Calculated properties

According to r²SCAN, AgMo₂SbO₈ (I4̄, No. 82) has a nearest neighbours (Mo–O) of 1.78 Å, a nearest neighbours (Sb–O) of 2.40 Å and a nearest neighbours (Ag–O) of 2.49 Å.

At the r²SCAN+rVV10 level, K₃Y₂PuS₆ (C2/m, No. 12) shows a nearest neighbours (Y–S) of 2.76 Å, a nearest neighbours (Pu–S) of 2.80 Å and a nearest neighbours (K–S) of 3.15 Å.

According to r²SCAN, Y₂Pd₄Al₅ (Fmmm, No. 69) has a nearest neighbours (Pd–Al) of 2.50 Å and a nearest neighbours (Y–Pd) of 3.08 Å.

According to r²SCAN+rVV10, Ba₃VBS₇ (Pnma, No. 62) has a nearest neighbours (B–S) of 1.82 Å, a nearest neighbours (V–S) of 2.12 Å and a nearest neighbours (Ba–S) of 3.07 Å.

At the r²SCAN level, TiNb₂In (P4/mmm, No. 123) shows a nearest neighbours (Nb–Nb) of 2.83 Å and a nearest neighbours (Ti–In) of 2.83 Å.

According to r²SCAN, Sr₂CaSbO₆ (P2₁/c, No. 14) has a nearest neighbours (Sb–O) of 1.98 Å, a nearest neighbours (Ca–O) of 2.28 Å and a nearest neighbours (Sr–O) of 2.52 Å.

According to r²SCAN, Pd2Pt5Al (I4/mmm) has a nearest neighbours (Pt–Al) of 2.71 Å, a nearest neighbours (Pt–Pt) of 2.71 Å and a nearest neighbours (Pd–Pt) of 2.77 Å.

At the r²SCAN+U+rVV10 level, CrGe₂F₆ (C2/c, No. 15) shows a nearest neighbours (Ge–F) of 1.85 Å and a nearest neighbours (Cr–F) of 1.97 Å.